Calculated properties

antipolar Pbca polymorph of ZrO₂ containing 6.25% gallium in its cation sublattice and 3.12% fluorine in its anion sublattice, stress-free, one quasi-random Zr30Ga2O62F2 cell by r²SCAN+rVV10 (remark: not checked against measurements) → total energy relative to the ferroelectric orthorhombic phase (Pca21) 1.6 meV per formula unit
orthorhombic Pbca (antipolar) HfO₂ doped with W at a 12.5% cation-site fraction, charge balanced by cation vacancies at a 6.25% cation-site fraction, stress-free, one quasi-random Hf26W4O64 cell by r²SCAN+rVV10 (remark: not checked against measurements) → total energy relative to the ferroelectric orthorhombic phase (Pca21) 2.1 meV per formula unit
indium and niobium co-doped o-HfO₂ (Pbcn), dopant contents 12.5% In and 12.5% Nb of cation sites, stress-free, one quasi-random Hf24In4Nb4O64 cell by GGA-PBEsol (remark: not checked against measurements) → total energy relative to the ferroelectric orthorhombic phase (Pca21) 25.3 meV per formula unit
monoclinic (P21/c) ZrO2 with Al on 12.5% of the cation sites, Ti on 6.25% of the cation sites and compensating vacancies on 3.12% of the O sites, stress-free, one quasi-random Zr26Al4Ti2O62 cell by GGA-PBEsol (remark: not checked against measurements) → total energy relative to the ferroelectric orthorhombic phase (Pca21) -58.6 meV per formula unit
orthorhombic antipolar ZrO₂ (space group No. 61, Pbca) containing scandium on 12.5% and tantalum on 12.5% of its cation sites, stress-free, one quasi-random Zr24Sc4Ta4O64 cell by LDA (remark: not checked against measurements) → total energy relative to the ferroelectric orthorhombic phase (Pca21) -14.6 meV per formula unit
antipolar Pbca-ZrO₂ with 6.25% of the host cations replaced by nickel and 3.12% of the oxygen sites left vacant to compensate, stress-free, one quasi-random Zr30Ni2O62 cell by GGA-PBEsol (remark: not checked against measurements) → total energy relative to the ferroelectric orthorhombic phase (Pca21) -4.5 meV per formula unit
tetragonal (P42/nmc) ZrO2 with Mo on 12.5% of the cation sites and compensating vacancies on 6.25% of the cation sites, stress-free, one quasi-random Zr26Mo4O64 cell by r²SCAN+rVV10 (remark: this method missed its lab check; the tetragonal cell is distorted, and is tetragonal only on average) → total energy relative to the ferroelectric orthorhombic phase (Pca21) -6.5 meV per formula unit
orthorhombic antipolar HfO₂ (space group No. 61, Pbca) containing lutetium on 6.25% and tantalum on 6.25% of its cation sites, stress-free, one quasi-random Hf28Lu2Ta2O64 cell by LDA (remark: not checked against measurements) → total energy relative to the ferroelectric orthorhombic phase (Pca21) -18.3 meV per formula unit
gallium and niobium co-doped Hf₀.₅Zr₀.₅O₂, monoclinic P21/c polymorph, 12.5% and 12.5% of cation sites respectively, stress-free, one quasi-random Hf12Zr12Ga4Nb4O64 cell by HSE06 on r²SCAN+rVV10 geometries (remark: not checked against measurements) → total energy relative to the ferroelectric orthorhombic phase (Pca21) -63.4 meV per formula unit
antipolar Pbca polymorph of Hf₀.₅Zr₀.₅O₂ containing 3.12% tantalum in its cation sublattice and 1.56% nitrogen in its anion sublattice, stress-free, one quasi-random Zr16Hf15TaO63N cell by r²SCAN+rVV10 (remark: not checked against measurements) → total energy relative to the ferroelectric orthorhombic phase (Pca21) -14.8 meV per formula unit
tetragonal (P42/nmc) HfO2 with Al on 6.25% of the cation sites and compensating vacancies on 1.56% of the O sites, with the dopants filling adjacent cation planes in turn, normal to the polar phase's b axis, stress-free, Hf30Al2O63 cell by r²SCAN (remark: the same calculation in r2SCAN+rVV10 missed its lab check) → total energy relative to the ferroelectric orthorhombic phase (Pca21) 18.4 meV per formula unit
monoclinic P21/c phase of ZrO₂ with 6.25% of its cations replaced by La, one adjacent cation plane after another along the c axis of the polar phase, and 1.56% of its O atoms removed for charge neutrality, stress-free, Zr30La2O63 cell by HSE06 on r²SCAN+rVV10 geometries (remark: not checked against measurements) → total energy relative to the ferroelectric orthorhombic phase (Pca21) -33.9 meV per formula unit
Gd,F-codoped t-Hf₀.₅Zr₀.₅O₂ (P42/nmc) with 3.12% Gd on the cation sublattice and 1.56% F on the anion sublattice, stress-free, one quasi-random Zr16Hf15GdO63F cell by GGA-PBEsol (remark: the same calculation in r2SCAN+rVV10 missed its lab check) → total energy relative to the ferroelectric orthorhombic phase (Pca21) 48.7 meV per formula unit
antipolar Pbca-Hf₀.₅Zr₀.₅O₂ with 3.12% of the host cations replaced by strontium and 1.56% of the oxygen sites left vacant to compensate, stress-free, one quasi-random Zr16Hf15SrO63 cell by LDA (remark: not checked against measurements) → total energy relative to the ferroelectric orthorhombic phase (Pca21) -14.4 meV per formula unit
monoclinic P21/c Hf₀.₅Zr₀.₅O₂ with 12.5% cation-site Er doping and 3.12% of O sites vacant for charge compensation, stress-free, one quasi-random Hf14Zr14Er4O62 cell by r²SCAN+rVV10 (remark: not checked against measurements) → total energy relative to the ferroelectric orthorhombic phase (Pca21) -14.9 meV per formula unit
antipolar Pbca Hf₀.₅Zr₀.₅O₂ co-doped with 12.5% La and 6.25% Si on the cation sublattice and charge-compensated by 3.12% vacancies on the O sublattice, stress-free, one quasi-random Hf13Zr13La4Si2O62 cell by r²SCAN (remark: not checked against measurements) → total energy relative to the ferroelectric orthorhombic phase (Pca21) 3.9 meV per formula unit
non-polar orthorhombic (Pbcn) HfO2 with uncompensated vacancies on 1.56% of the O sites, stress-free, Hf32O63 cell by LDA (remark: not checked against measurements) → total energy relative to the ferroelectric orthorhombic phase (Pca21) 139.5 meV per formula unit
Mo-doped m-Hf₀.₅Zr₀.₅O₂ (space group P21/c), 12.5% Mo and 6.25% charge-compensating vacancies on the cation sites, stress-free, one quasi-random Zr14Hf12Mo4O64 cell by r²SCAN (remark: not checked against measurements) → total energy relative to the ferroelectric orthorhombic phase (Pca21) -74.0 meV per formula unit
monoclinic P21/c Hf₀.₅Zr₀.₅O₂ with 9.38% cation-site Be doping and 4.69% of O sites vacant for charge compensation, stress-free, one quasi-random Zr15Hf14Be3O61 cell by GGA-PBEsol (remark: not checked against measurements) → total energy relative to the ferroelectric orthorhombic phase (Pca21) -58.6 meV per formula unit
m-Hf₀.₅Zr₀.₅O₂ (space group P21/c) with substitutional Gd at 12.5% and Si at 6.25% of cation sites plus charge-compensating vacancies at 3.12% of O sites, stress-free, one quasi-random Hf13Zr13Gd4Si2O62 cell by r²SCAN (remark: not checked against measurements; a more distorted form of the stress-free polar phase is lower) → total energy relative to the ferroelectric orthorhombic phase (Pca21) -15.8 meV per formula unit
antipolar orthorhombic (Pbca) ZrO2 with Y on 6.25% of the cation sites, Ti on 3.12% of the cation sites and compensating vacancies on 1.56% of the O sites, stress-free, one quasi-random Zr29Y2TiO63 cell by r²SCAN+rVV10 (remark: not checked against measurements) → total energy relative to the ferroelectric orthorhombic phase (Pca21) -13.3 meV per formula unit
antipolar Pbca-Hf₀.₅Zr₀.₅O₂ with 6.25% of the host cations replaced by cadmium and 3.12% of the oxygen sites left vacant to compensate, stress-free, one quasi-random Hf15Zr15Cd2O62 cell by r²SCAN (remark: not checked against measurements) → total energy relative to the ferroelectric orthorhombic phase (Pca21) -16.5 meV per formula unit
t-phase (P42/nmc) HfO₂ with 12.5% Ce substitution on the cation sublattice in a clustered, adjacent-site configuration, stress-free, Hf28Ce4O64 cell by GGA-PBEsol (remark: the same calculation in r2SCAN+rVV10 missed its lab check; the tetragonal cell is distorted, and is tetragonal only on average) → total energy relative to the ferroelectric orthorhombic phase (Pca21) 44.2 meV per formula unit
yttrium and tantalum co-doped HfO₂, monoclinic P21/c polymorph, 3.12% and 3.12% of cation sites respectively, stress-free, one quasi-random Hf30YTaO64 cell by LDA (remark: not checked against measurements) → total energy relative to the ferroelectric orthorhombic phase (Pca21) -46.4 meV per formula unit